In4Ga3AlAs8 (space group #115), in the In4Ga3AlSb8 lattice by GGA-PBEsol -> computed bandgap energy 0.00 eV